Calculated properties

When BaSrY4O8 (F-43m) is calculated with SevenNet-l3i5 (machine-learned potential), the mean atomic volume is 17.7 A^3/atom.
When GaInNAs (Pmn21) is calculated with LDA, the mean atomic volume is 18.2 A^3/atom.
We ran LDA on NbIrCo (P63/mmc) (under 4 GPa) and found that its mean atomic volume is 13.2 A^3/atom.
When Cd2PdPtH8 (C2/m) is calculated with r²SCAN+SOC, the mean atomic volume is 10.0 A^3/atom.
When MgBeSi2As4 (I-4) is calculated with PBEsol, the mean atomic volume is 21.1 A^3/atom.
When Ta2WMo (P4/mmm) is calculated with MACE-MPA-0 (machine-learned potential), the mean atomic volume is 17.0 A^3/atom.
We ran PBEsol on MgIn2Sc3Cu6 (Immm) and found that its mean atomic volume is 15.7 A^3/atom.
When YAgSeS (P3m1) (-0.5% biaxial strain in the (0001) plane) is calculated with r2SCAN, the mean atomic volume is 24.7 A^3/atom.